When the gas-phase insertion NbF5 + SiH2 → Nb(SiH2F)F4 is calculated with ωB97X-D3(BJ), the Hirshfeld charge on the Nb in the product is 0.96 e and the Hirshfeld charge on the Si in the product is 0.28 e.

When the insertion reaction NbBr₅ + SiF₂ → Nb(SiBrF₂)Br₄ in the gas phase is calculated with ωB97X-D3(BJ), the Hirshfeld charge on the Nb in the product is 0.50 e and the Hirshfeld charge on the Si in the product is 0.30 e.

We ran ωB97X-D3(BJ) on the gas-phase insertion NbI5 + SiH2 → Nb(SiH2I)I4 (remark: the bond is only partly broken in the product) and found that its Hirshfeld charge on the Nb in the product is 0.37 e and its Hirshfeld charge on the Si in the product is 0.12 e.